SrIr2Ga2B (P4/mmm) by r2SCAN → wavelength (dip in reflectance) 510 nm, reflectance (dip in reflectance) 38 %
rhombohedral CaHfBi2 (R-3m, #166) by r²SCAN+rVV10 → wavelength (dip in reflectance) 560 nm, reflectance (dip in reflectance) 33 %
rhombohedral BaSrPdCu (R3m, #160) by r²SCAN+rVV10 → wavelength (dip in reflectance) 480 nm, reflectance (dip in reflectance) 36 %
tetragonal Ti2CoCu (P4/mmm, #123) by r2SCAN → wavelength (dip in reflectance) 620 nm, reflectance (dip in reflectance) 41 %
Ba2RuIrSi2 (P-4m2) by r²SCAN+rVV10 → wavelength (dip in reflectance) 560 nm, reflectance (dip in reflectance) 28 %
tetragonal CrIrAl5 (P4/mmm, #123) by r2SCAN → wavelength (dip in reflectance) 420 nm, reflectance (dip in reflectance) 44 %
Hf8C4N (R-3m) by r2SCAN → wavelength (dip in reflectance) 420 nm, reflectance (dip in reflectance) 36 %
monoclinic ZrPdZn11 (C2/m, #12) by r2SCAN → wavelength (dip in reflectance) 480 nm, reflectance (dip in reflectance) 50 %
tetragonal ordered Zr0.25Ti0.75Fe (P4/mmm, #123) by r2SCAN → wavelength (dip in reflectance) 500 nm, reflectance (dip in reflectance) 47 %
InZrTe2 (R3m) by r²SCAN+rVV10 → wavelength (dip in reflectance) 520 nm, reflectance (dip in reflectance) 32 %
orthorhombic CaPtSi (Pnma, #62) by r2SCAN → wavelength (dip in reflectance) 450 nm, reflectance (dip in reflectance) 34 %
monoclinic Ba3PdAu (C2/m, #12) by r2SCAN → wavelength (dip in reflectance) 510 nm, reflectance (dip in reflectance) 34 %
Nb12Ga3Si (Pmmm) by r2SCAN → wavelength (dip in reflectance) 460 nm, reflectance (dip in reflectance) 52 %
PdCu4Ag (F-43m) by r2SCAN → wavelength (dip in reflectance) 720 nm, reflectance (dip in reflectance) 57 %
monoclinic PtTlH4 (C2/c, #15) by r2SCAN → wavelength (dip in reflectance) 560 nm, reflectance (dip in reflectance) 21 %
CaRuAl4 (Pmma) by r2SCAN → wavelength (dip in reflectance) 730 nm, reflectance (dip in reflectance) 40 %
cubic Ba3SrPd (Pm-3m, #221) by r2SCAN → wavelength (dip in reflectance) 480 nm, reflectance (dip in reflectance) 31 %
rhombohedral Pt2CuGa3 (R-3c, #167) by r2SCAN → wavelength (dip in reflectance) 420 nm, reflectance (dip in reflectance) 47 %
hexagonal Ti4C2SbSe (P-6m2, #187) by r2SCAN → wavelength (dip in reflectance) 420 nm, reflectance (dip in reflectance) 35 %
tetragonal IrAgIn4 (I4/mcm, #140) by r2SCAN → wavelength (dip in reflectance) 440 nm, reflectance (dip in reflectance) 49 %
tetragonal La2MgSb4 (P-4m2, #115) by r²SCAN+rVV10 → wavelength (dip in reflectance) 700 nm, reflectance (dip in reflectance) 33 %
1T-TiSe2 by r²SCAN+rVV10 → wavelength (dip in reflectance) 490 nm, reflectance (dip in reflectance) 24 %
Ba2Pd4CuGe3 (P-4m2) by r2SCAN → wavelength (dip in reflectance) 450 nm, reflectance (dip in reflectance) 34 %
tetragonal Cu2AuZn2 (P4/mbm, #127) by r2SCAN → wavelength (dip in reflectance) 620 nm, reflectance (dip in reflectance) 60 %
ScZrFeCu (F-43m) by r2SCAN → wavelength (dip in reflectance) 440 nm, reflectance (dip in reflectance) 40 %
hexagonal Sc3RhPd2Ga3 (P-62m, #189) by r2SCAN → wavelength (dip in reflectance) 470 nm, reflectance (dip in reflectance) 44 %
cubic PtZnGe (F-43m, #216) by r2SCAN → wavelength (dip in reflectance) 420 nm, reflectance (dip in reflectance) 29 %
cubic ScZrFeNi (F-43m, #216) by r2SCAN → wavelength (dip in reflectance) 430 nm, reflectance (dip in reflectance) 43 %
monoclinic Zr2SeS2 (C2/c, #15) by r2SCAN → wavelength (dip in reflectance) 480 nm, reflectance (dip in reflectance) 22 %
Mg3ZnGa3 (C2/m) by r2SCAN → wavelength (dip in reflectance) 670 nm, reflectance (dip in reflectance) 59 %
HfRuRh2B (P4/mmm) by r2SCAN → wavelength (dip in reflectance) 540 nm, reflectance (dip in reflectance) 43 %
orthorhombic YAuGa (Imm2, #44) by r2SCAN → wavelength (dip in reflectance) 430 nm, reflectance (dip in reflectance) 40 %